r²SCAN predicts that ScB₄N₅ in #119 (remark: without LO-TO splitting) has a top optical phonon of 1141 cm⁻¹.
r²SCAN predicts that Cu₂MgBa in #166 has an energy of formation of -0.03 eV per atom.
r²SCAN predicts that Ta₂Se₃ in #11 has a volume of 20.3 Å³ per atom.
r²SCAN gives AlInBa in #139 a density of states within about 0.2 eV of the Fermi level of 0.512 states/eV per atom.
r²SCAN+rVV10 gives γ''-NbNi3 in I4/mmm (+2% uniaxial strain along [001], other dimensions held) a density of states within about 0.2 eV of the Fermi level of 0.403 states/eV per atom, a mean Fermi velocity of 4.169 10⁵ m/s, an energy relative to the unstrained cell of 4.958 meV/atom and a uniaxial stress, positive in tension of 6.585 GPa.
optB88-vdW gives PtNb₂Ta₂ in #8 (remark: doubtful: it includes the strain energy of another functional's geometry) an energy of formation of -0.22 eV per atom.
rVV10 predicts that SnGe₂Sb₂Te₆ in #160 has an energy of formation of -0.13 eV per atom.
PBEsol gives CrFeCoSi in F-43m a density of states within about 0.2 eV of the Fermi level of 1.061 states/eV per atom, a mean Fermi velocity of 1.585 10⁵ m/s, a spin polarisation near the Fermi level of 6.52 % and a largest spin moment on one atom of 2.172 μB.